DFT results

Calculations on ordered K<sub>0.5</sub>Na<sub>0.5</sub>H (space group P4/mmm, no. 123) with GGA-PBEsol yield a volume of 18.1 Å³/atom.
Experimentally, bulk AlCuSe2 (chalcopyrite, I-42d) has a band gap of 2.67 eV (298 K). With GGA-PBEsol, we obtain for the (1 0 1) surface plane of AlCuSe<sub>2</sub> (space group P4<sub>2</sub>/m, no. 84) (16.7-Å-thick slab) a calculated smallest direct gap of 1.974 eV.
Calculations on WIrNi4 (space group F-43m) with PBEsol+DMFT yield a largest lasting moment of a d shell in the paramagnet of 0.141 μB, a largest instantaneous moment of a d shell of 1.040 μB and a mass enhancement of the quasiparticles of 1.536.
Calculations on the (1 0 0) surface plane of PdKCsH<sub>4</sub> (space group I-4m2, no. 119) (12.1-Å-thick slab) with PET-MAD-S 1.6 (machine-learned potential) yield a surface energy of 0.17 J/m2.
Calculations on the (1 0 0) surface plane of HfGeO<sub>4</sub> (space group P4/nbm, no. 125) (5.1-Å-thick slab) with r²SCAN yield a calculated band gap of 4.11 eV.
Calculations on vanadium substituting for Sc in B1 ScS (site fraction 1/16) with r2SCAN+D3(BJ)-ATM yield a density of states within about 0.4 eV of the Fermi level of 0.504 states/eV per atom, a spin polarisation near the Fermi level of 0.52 %, a net spin moment of the cell of 2.553 μB and a largest spin moment on one atom of 2.442 μB.
Calculations on V<sub>Mg</sub> (q = 0) in Ni<sub>2</sub>MgCa<sub>2</sub> (space group P4/mbm, no. 127) (30-atom cell, μ<sub>i</sub> = μ<sub>i</sub>(pure element)) with DFT-LDA (remark: doubtful: it includes the strain energy of another functional's geometry) yield a defect formation energy of 1.66 eV.
With mBEEF, we obtain for Ga<sub>6</sub>RuSr<sub>2</sub> (space group P-3, no. 147) a density of states within about 0.4 eV of the Fermi level of 0.430 states/eV per atom.
Calculations on a film, in (101) orientation, of Zn<sub>3</sub>TiZr<sub>2</sub> (film thickness ~12 Å, {310}-oriented with respect to the parent cubic axes, Cu in place of the outermost Zn) with GGA-PBEsol yield a spin polarisation near the Fermi level of -1.51 % and a largest spin moment on one atom of 0.699 μB.
Calculations on Fe<sub>Si</sub> in TaSi<sub>2</sub> (space group P3<sub>1</sub>12, no. 151) (site fraction 1/18) with HSE yield a density of states within about 0.4 eV of the Fermi level of 0.239 states/eV per atom, a spin polarisation near the Fermi level of -6.24 %, a net spin moment of the cell of 3.601 μB and a largest spin moment on one atom of 3.315 μB.
With HSE, we obtain for AuPt<sub>5</sub>Mg<sub>2</sub> (space group Pbam, no. 55) a density of states within about 0.4 eV of the Fermi level of 0.592 states/eV per atom.
Calculations on the (1 1 0) surface plane of ordered Ge<sub>0.75</sub>Si<sub>0.25</sub> (space group I-42d, no. 122) (H-terminated 15.9 Å slab) with HISS yield an electron affinity of 3.17 eV.
With r²SCAN, we obtain for Zn<sub>8</sub>Au<sub>3</sub>AgTi<sub>4</sub> (space group I4/mmm, no. 139) (remark: doubtful: it includes the strain energy of another functional's geometry) an energy of formation of -0.19 eV/atom.
Calculations on the (110) surface of MnAl4 (space group I4/m) (8.8 Å film) with GGA-PBEsol yield a surface energy of 1.55 J/m2.
With HSE12s, we obtain for Ti<sub>Ta</sub> in Rh<sub>6</sub>VTa (space group P4/mmm, no. 123) (site fraction 1/4) a density of states within about 0.4 eV of the Fermi level of 0.395 states/eV per atom.
Calculations on S substituting for Se (site 2 of 4) in BiSb3Se4Te2 (space group Cm) (1 in 12) with rVV10 yield a lattice constant a of 7.353 Å, a lattice constant b of 4.242 Å, a lattice constant c of 19.60 Å, a mean distance from the doped site to its 3 nearest neighbours of 2.748 Å and a change in volume per atom of -0.543 %.
Calculations on the (0 1 0) surface plane of SnGe<sub>5</sub> (space group P2<sub>1</sub>/m, no. 11) (H-terminated 8.2 Å slab) with r²SCAN yield a surface energy relative to the bulk and H2 molecules of 0.324 J/m².
Calculations on V<sub>Ag</sub> (q = 0) (6-fold site) in Ag<sub>3</sub>Ti<sub>3</sub>S<sub>8</sub> (space group R-3m, no. 166) (28-atom cell, μ<sub>i</sub> = μ<sub>i</sub>(pure element)) with GGA-PBEsol yield a defect formation energy of 0.59 eV.
With DFT-LDA, we obtain for Al<sub>Ge</sub> (site 2 of 3) in Ni<sub>6</sub>ZrGe<sub>6</sub> (space group P-31m, no. 162) (site fraction 1/18) (remark: doubtful: it includes the strain energy of another functional's geometry) a substitution energy of -0.83 eV.
With r2SCAN-L, we obtain for a neutral Cr vacancy (site 1 of 4) in Ta3Cr8Ga (space group P3m1) (36-atom cell, from the pure elements) (remark: doubtful: it includes the strain energy of another functional's geometry) a defect formation energy of 2.91 eV.
With MS0, we obtain for Al<sub>2</sub>Co<sub>2</sub>TaTi (space group Pm, no. 6) a density of states within about 0.4 eV of the Fermi level of 0.574 states/eV per atom.
Calculations on the (100) surface of KAgInCl6 (space group C2) (6.9 Å film) with GGA-PBEsol yield a density of states within about 0.2 eV of the Fermi level of 0.602 states/eV per atom.
Calculations on V<sub>S</sub> (q = 0) (site 2 of 2) in ordered ZnS<sub>0.5</sub>Te<sub>0.5</sub> (space group R3m, no. 160) (32-atom cell, μ<sub>i</sub> = μ<sub>i</sub>(pure element)) with r²SCAN yield a defect formation energy of 3.93 eV.
Calculations on the (10-10) surface plane of CoMnGe (space group P-62m, no. 189) (10.5-Å-thick slab) with HSE yield a density of states within about 0.2 eV of the Fermi level of 0.217 states/eV per atom, a spin polarisation near the Fermi level of 49.66 % and a largest spin moment on one atom of 4.018 μB.